Simulation summary

- bare Cu(111), reaction Ru(dmbd)(CO)3 → Ru(dmbd)(CO)2* + CO* (Ru(dmbd)(CO)3 = tricarbonyl(2,3-dimethylbutadiene)ruthenium) at a full inhibitor layer of 3-hexyne (bound by hexyne → C6H9* + ½ H2; 2.7 per nm²), less one molecule per cell,, 1.48 nm² cell, gas at 10 Pa: transition-state theory on r2SCAN+rVV10 (remark: not checked against measurements; from a constrained structure, not a true saddle; the inhibitors move aside, over an unknown barrier; the product can fall back, so it assumes a further step that takes 1 s; the top may be a constrained point on the way into the layer; with estimated vibrations) log10 of the net rate per site in s⁻¹ at 150 °C, ignoring competing reactions -6.8, log10 of the net rate per site in s⁻¹ at 250 °C, ignoring competing reactions -8.7, log10 of the net rate per site in s⁻¹ at 350 °C, ignoring competing reactions -9.9